Calculated properties

| crystal | symmetry | case | functional | remark | result |
|---|---|---|---|---|---|
| Cu | Fm-3m | F trapped at a vacancy, F next to 12 Cu | PBEsol on rescaled r2SCAN geometries | not checked against measurements; it has a very soft mode at the vacancy, so its vibrations are rough | trapping energy of interstitial fluorine at the vacancy (positive if trapping is favourable, including r2SCAN zero-point energy) 2.29 eV |
| PtAl2 | Fm-3m | F trapped at a vacancy of Al, F next to 2 Al, one Pt atom moved from its own site to a site of Al | RPBE on rescaled r2SCAN geometries | not checked against measurements; a lower, broken-up form of the interstitial isn't counted | binding energy of interstitial fluorine to the vacancy excluding ZPE (positive for attraction) 0.88 eV; trapping energy of interstitial fluorine at the vacancy (positive if trapping is favourable, including r2SCAN zero-point energy) 0.89 eV |
| TiAlN2 | I41/amd | F trapped at a vacancy of N, F next to 3 Al and 3 Ti | r2SCAN+rVV10 on rescaled r2SCAN geometries | not checked against measurements | binding energy of interstitial fluorine to the vacancy excluding ZPE (positive for attraction) 5.91 eV; trapping energy of interstitial fluorine at the vacancy (positive if trapping is favourable, including r2SCAN zero-point energy) 5.92 eV |
| TiN | Fm-3m | F trapped at a vacancy of N, F next to 6 Ti and 12 N | RPBE on rescaled r2SCAN geometries | not checked against measurements | binding energy of interstitial fluorine to the vacancy excluding ZPE (positive for attraction) 5.43 eV; trapping energy of interstitial fluorine at the vacancy (positive if trapping is favourable, including r2SCAN zero-point energy) 5.49 eV |